First-principles data

Calculations on monoclinic Al2 As1 N2 P2 Sb3 (Cm) with PBEsol yield a formation energy from the elements of -0.01 eV/atom.